First-principles data

r2SCAN gives zinc-blende SiC (3C, F-43m) with 6.25% Ti substitution on the Si sublattice (3.0×10²¹ dopants/cm³) (periodic doping, neutral charge state, lattice vectors held at pristine r2SCAN values, -43m symmetry at the dopant) (remark: not checked against measurements) a mean nearest-neighbour distance of titanium of 1.998 Å, a shift of Ti away from its nominal lattice site of 0.00 Å and a ⟨d$_{NN}$⟩ of the replaced atom in the pure host of 1.887 Å.